DFT results

formula; space group; case; observed; functional; remark; result
tetragonal Ca2 N2 Zn1; #139; +2.4% uniaxial strain along [110], other dimensions held; -; PET-MAD-S 1.6 (machine-learned potential); -; "energy relative to the unstrained cell 3.850 meV/atom; uniaxial stress, positive in tension 3.093 GPa"
orthorhombic La2 O1 Se2; #62; -; -; GGA-PBEsol; -; volume 24.5 Å³ per atom
tetragonal Na4 O4 Pt1; #87; -; -; SevenNet-0 (machine-learned potential); -; elastic constant C44 15.13 GPa
Co; Fm-3m; -; saturation moment per atom = 1.7 μB (fcc, bulk phase value); LDA; -; magnetic moment 1.61 μB per atom
orthorhombic Cu1 Mg2 O3; #71; +1.6% uniaxial strain along [010], other dimensions held; -; GGA-PBE; -; computed band gap 0.00 eV
monoclinic As2Se3 (arsenic triselenide); #12; -; -; vdW-DF-cx; -; lowest optical phonon at the zone centre (negative if imaginary) 57.01 cm⁻¹
rhombohedral Cu1 W1; #166; -; -; GGA-PBE; -; "density of states within about 0.2 eV of the Fermi level 0.617 states/eV per atom; mean Fermi velocity 5.744 10⁵ m/s"
trigonal In1 N3 Sc2; #164; -; -; HSE; -; computed smallest direct gap 3.362 eV
orthorhombic Al4 Co1 Ir2 Pt1; #65; -; -; MACE-MPA-0 (machine-learned potential); -; bulk modulus 219 GPa
wurtzite InN; P63mc; -; band gap = 0.7 eV (wurtzite, 298 K, approximate); PBE0; -; computed band gap 1.19 eV
trigonal Cd1 S3 Se1 Zn3; #156; -; -; PBE0@PBE; -; computed smallest direct gap 3.222 eV
cubic ordered InSb0.25As0.75; #215; -; -; LDA (VWN); -; computed band gap 0.00 eV
trigonal Al3 As2 Sb1; #156; -; -; r²SCAN; -; volume 25.0 Å³ per atom
In2SeS; -; sheet; -; r²SCAN; doubtful; ionization energy 6.48 eV
orthorhombic Mo3 S8 Ta1; #44; +1.5% biaxial strain in the (010) plane; -; r²SCAN+D3(BJ); -; "longest distance from Mo to its first shell of neighbours 2.423 Å; strain normal to the (010) plane -0.455 %"
Mo1 Se4 Sn1; -; 2D form, +2.4% uniaxial strain in its plane, at right angles to a shortest lattice vector; -; RPBE; -; density of states within about 0.2 eV of the Fermi level 0.327 states/eV per atom